Computed values

beryllium [P6_3/mmc], in tension along [0001], other stresses relaxed | RPBE (remark: not checked against measurements) | engineering strain corresponding to the ideal tensile strength: 15 %